First-principles data

HSE06 gives Ti6Cd2Cu in Fmmm a calculated band gap of 0.00 eV.
GGA-PBEsol gives NaKZnS₂ in P3m1, trigonal (remark: without LO-TO splitting) a maximum zone-center phonon frequency (no LO-TO splitting) of 330 cm^-1.
MACE-MPA-0 (machine-learned potential) predicts that Zr₃RuAl₃Sn₂ in P6̄2m, hexagonal has a cell volume per atom of 19.6 Å³/atom.
GGA-PBEsol predicts that Ge₅Sn₃C₆ in Cm, monoclinic has a cell volume per atom of 16.0 Å³/atom.
r²SCAN gives scandium vanadate (ScVO₄) in Cmcm, orthorhombic a lowest zone-centre optic mode frequency (negative when imaginary) of 141.7 cm^-1, a mean electronic dielectric constant ε∞ of 4.125 and a mean long-wavelength refractive index of 2.031.
r2SCAN+rVV10 gives Ca₃In₃S₃ICl₂ in Cm, monoclinic a reciprocal of the direction-averaged inverse hole effective mass of 0.742 m_e, a highest Γ-point phonon frequency of the simulation cell of 268.4 cm^-1 and a mixing energy relative to CaInSCl and CaInSI in the R3m structure of 1.518 meV/atom.
GGA-PBEsol gives Ba2TlNbO6 in Fm-3m an isotropic Poisson ratio (VRH) of 0.307, an isotropic aggregate VP of 5.473 km s⁻¹, a speed of sound (shear waves, polycrystal) of 2.888 km s⁻¹ and a Debye temperature ΘD from the average sound velocity of 391.7 K.
HISS predicts that Hf2GaN in P63/mmc (+1.5% uniaxial strain along [1-100]) has a cell volume per atom of 15.4 Å³/atom.
r2SCAN+rVV10 predicts that W₂Mo₄CoRu₃ in Amm2, orthorhombic (remark: doubtful: the cell and its end members may not have kept one structure) has a mixing energy relative to WMo₂Co₂ and WMo₂Ru₂ in the I4mm structure of -30.72 meV/atom.
HSE06 predicts that Ni₂Cu₂Al in I4/mmm, tetragonal (+1% biaxial strain in the (001) plane) (remark: doubtful: it relaxed to a cell whose proportions differ from the given one's by over 8%) has a density of states within about 0.2 eV of the Fermi energy of 0.238 states/eV per atom, a strain energy Es of 0.495 meV/atom and a mean in-plane stress σ∥ (positive = tensile) of 0.615 GPa.
r²SCAN gives AlB3As4 in R3m a cell volume per atom of 15.9 Å³/atom.
LDA gives AgLi2LaP2 in P-3m1 (+3% uniaxial strain along [0001]) a cell volume per atom of 17.2 Å³/atom.
r²SCAN gives Sr2SiO4 in Fddd a highest Γ-point phonon frequency of the simulation cell of 902.3 cm^-1.
HSE06 predicts that In₃Ga₅Sb₈ in I4̄m2, tetragonal has a me* of 0.03 m_e.
HSE06 predicts that Ti6CuPd in Pm-3 has a calculated band gap of 0.00 eV.
PBE0 predicts that RbKAu₂SeS in Amm2, orthorhombic has a cell volume per atom of 31.7 Å³/atom.